First-principles data

## VSiF₇ (space group No. 11)
r2SCAN+U+rVV10 results
remark: the magnetic order is undecided
largest atomic moment: 1.55 μB
magnetisation: 0.22 T
lead of parallel spins over the best other order: 0.0 meV per magnetic atom